Task: estimate the r2SCAN result for Al1 Ge1 O5 Y1 (201) (space group Pbam, #55) (O-terminated, with O beneath).
Answer: outward relaxation of surface O atoms relative to the slab center 0.11 Å

Task: estimate the r2SCAN result for Cu2 H2 Na1 O10 Se2 (20-1) (space group C2/m, #12) (O-terminated, with O, Se and H beneath).
Answer: outward relaxation of surface O atoms relative to the slab center -0.30 Å

Task: estimate the r2SCAN result for Pd1 Sn4 (010) (space group Ccce, #68) (terminated by 2 Sn, with Pd beneath).
Answer: outward relaxation of surface Sn atoms relative to the slab center -0.10 Å

Q: What does r2SCAN+rVV10 give for a (11-1) slab of SnC2O4 (stannous oxalate) (space group C2/c, #15) (SnO-terminated, with O beneath)?
A: The outward relaxation of surface Sn atoms relative to the slab center is -0.03 Å and the outward relaxation of surface O atoms relative to the slab center is 0.03 Å.

Q: What does r2SCAN give for a (100) slab of laurionite (lead hydroxide chloride) (PbH-terminated, with O beneath)?
A: The outward relaxation of surface Pb atoms relative to the slab center is -0.21 Å and the outward relaxation of surface H atoms relative to the slab center is -0.30 Å.

Task: estimate the r2SCAN+rVV10 result for La6 P1 S5 (010) (space group C2/m, #12) (La2S2-terminated, with La2PS beneath).
Answer: outward relaxation of surface La atoms relative to the slab center -0.17 Å and outward relaxation of surface S atoms relative to the slab center 0.00 Å

Q: What does r2SCAN give for La1 O6 Sb1 Ti1 (10-12) (space group P-31c, #163) (terminated by 2 O, with 2 O and TiSb beneath)?
A: The outward relaxation of surface O atoms relative to the slab center is -0.04 Å.

Q: What does r2SCAN give for Pr1 Ru1 Sn1 (100) (space group Pnma, #62) (Pr-terminated, with Ru beneath)?
A: The outward relaxation of surface Pr atoms relative to the slab center is -0.18 Å.

Task: estimate the r2SCAN result for the (001) surface of TbPtAl (space group Pnma) (ending in Tb over Pt).
Answer: outward relaxation of surface Tb atoms relative to the slab center -0.04 Å

Task: estimate the r2SCAN+rVV10 result for Al1 Cs1 H8 N4 (101) (space group P4/n, #85) (terminated by H (out of 3 H), with 2 H (out of NH2), N, N (out of NH2), 2 H (out of 3 H) and H beneath).
Answer: outward relaxation of surface H atoms relative to the slab center -0.06 Å

Q: What does r2SCAN give for C1 F2 La2 (01-12) (space group P-3m1, #164) (LaF-terminated, with C beneath)?
A: The outward relaxation of surface F atoms relative to the slab center is 0.06 Å and the outward relaxation of surface La atoms relative to the slab center is -0.12 Å.

Q: What does r2SCAN give for Al1 Si2 Y1 (10-12) (space group P-3m1, #164) (Al-terminated, with YSi2 beneath)?
A: The outward relaxation of surface Al atoms relative to the slab center is -0.28 Å.